Simulation summary

| crystal | symmetry | system | theory | remark | result |
|---|---|---|---|---|---|
| LiNO₃ | R-3c, no. 167 | - | HSEsol | - | lowest q = 0 optical phonon frequency ν_opt (minus sign if imaginary) 133.3 cm⁻¹ |
| Hf-Mo compound Hf₂Mo | P-3m1, no. 164 | - | SevenNet-l3i5 (machine-learned potential) | - | lowest q = 0 optical phonon frequency ν_opt (minus sign if imaginary) 68.98 cm⁻¹ |
| MgAt2 | P42/nmc | - | optB86b-vdW | - | lowest q = 0 optical phonon frequency ν_opt (minus sign if imaginary) 20.74 cm⁻¹ |
| Ta-Rh compound TaRh | Pmma, no. 51 | using the MoRh cell parameters | DFT-PBEsol | doubtful: differences from other cells or methods may come from unequal k-meshes, smearings or other settings | lowest q = 0 optical phonon frequency ν_opt (minus sign if imaginary) 46.31 cm⁻¹ |
| W-Co compound WCo₂ | Immm, no. 71 | - | SevenNet-0 (machine-learned potential) | - | lowest q = 0 optical phonon frequency ν_opt (minus sign if imaginary) 121.1 cm⁻¹ |
| Mg2AgInSe4 | I-42m | +1.5% biaxial strain in the (100) plane | DFT-PBEsol | - | lowest q = 0 optical phonon frequency ν_opt (minus sign if imaginary) 43.62 cm⁻¹ |
| K₂Tl₃InBr₆ (potassium thallium indium bromide) | C2, no. 5 | +1.5% biaxial strain in (001), no Poisson relaxation | DFT-r2SCAN | - | lowest q = 0 optical phonon frequency ν_opt (minus sign if imaginary) 14.97 cm⁻¹; average ε∞ 3.777; directionally averaged long-wavelength refractive index 1.944 |
| MnNiCu2 | I4/mmm | - | DFT-r2SCAN | - | lowest q = 0 optical phonon frequency ν_opt (minus sign if imaginary) 178.2 cm⁻¹ |